DFT results

According to revTPSS, ordered Ba0.5Sr0.5TiO3 in Pm ([100] axis strained by +3%, remaining dimensions unchanged) has an electron band mass of 0.83 mₑ.

At the DFT-LDA level, thortveitite-type Mg2As2O7 in C2/m shows an electron band mass of 0.39 mₑ.

At the vdW-DF level, ordered Mg0.75Cd0.125Zn0.125O in C2/m ([100] axis strained by +2.25%, remaining dimensions unchanged) shows an electron band mass of 0.32 mₑ.

At the DFT-LDA level, Y2AlInN4 in Cm shows an electron band mass of 0.36 mₑ.

At the WC level, ScGaN2 in P3m1 (+4.5% biaxial strain in the (11-20) plane, other dimensions held) shows an electron band mass of 0.19 mₑ.

At the DFT (PBEsol) level, Sc2InAlN4 in Pmmm (-0.75% biaxial strain in the (001) plane) shows an electron band mass of 0.26 mₑ.

At the DFT (PBE) level, Tl3AsS3 in R3m (at 1 GPa) shows an electron band mass of 0.37 mₑ.

At the DFT (PBEsol) level, scheelite-type LuVO4 in I41/a shows an electron band mass of 2.07 mₑ.

At the DFT-LDA level, ScInO3 in R32 shows an electron band mass of 0.35 mₑ.

According to DFT-LDA, Ga5AlP5As in Cm (-0.5% biaxial strain in the (001) plane) (remark: doubtful) has an electron band mass of 0.25 mₑ.

At the DFT (PBE) level, YLuTa2O8 in C2 (+2.4% biaxial (001) strain at constant perpendicular cell length) (remark: doubtful) shows an electron band mass of 1.53 mₑ.

At the DFT (PBEsol) level, Pb2AlSbO6 in P4/mmm shows an electron band mass of 0.33 mₑ.

At the SCAN level, H2HgSiO4 in Pmc21 shows an electron band mass of 0.32 mₑ.

At the r2SCAN meta-GGA level, In2AlBN4 in Cm shows an electron band mass of 0.19 mₑ.

According to AM05, InAl5Sb6 in P31m has an electron band mass of 0.15 mₑ.

At the DFT (PBE) level, YAlO3 in R32 (uniaxial [1-100] strain of -1.2%) shows an electron band mass of 0.51 mₑ.

At the DFT-LDA level, YInN2 in P21/m shows an electron band mass of 0.13 mₑ.

At the DFT (PBEsol) level, ordered Ga0.8Al0.2N in I-4m2 (+1.5% (100) biaxial strain) shows an electron band mass of 0.17 mₑ.

According to RPBE, rock-salt RbBr in Fm-3m has an electron band mass of 0.42 mₑ.

According to DFT (PBEsol), Au3TaSe2Te2 in Cmm2 has an electron band mass of 0.23 mₑ.

According to DFT-LDA, GeSiN2O in Cm (-0.5% biaxial strain in the (001) plane) has an electron band mass of 0.46 mₑ.

According to WC, ordered PbZr0.5Ti0.5O3 in I4mm (remark: doubtful) has an electron band mass of 0.79 mₑ.

According to BLYP, SrPbTi2O6 in Amm2 (-3% (001) biaxial strain) (remark: doubtful) has an electron band mass of 0.91 mₑ.

At the r2SCAN meta-GGA level, RbVCrO6 in Imma shows an electron band mass of 0.50 mₑ.